{"formula": "BaSb2Te4", "sg": "#166", "xc": "r2SCAN+rVV10", "net magnetic moment μ [Bohr magnetons per atom]": 0.00}
{"formula": "Be2SeTe", "sg": "#65", "xc": "r2SCAN+rVV10", "net magnetic moment μ [Bohr magnetons per atom]": 0.00}